In experiments on InPO4·2H2O (P21/c), the density is 3.3 g/cm³ (β, monoclinic, calculated from X-ray cell). We ran r2SCAN on metavariscite-type InPO4·2H2O and found that its modulus of rigidity (G) is 29.5 GPa, its Young's modulus of elasticity is 75.5 GPa, its Poisson's ratio σ is 0.28, its crystallographic density D_x is 3.30 g/cm3, its hydrostatic bulk modulus is 54.5 GPa and its universal elastic anisotropy index is 0.96.